compound	space group	functional	K0 [GPa]
La4HfZr3O14	R-3m	PBE	158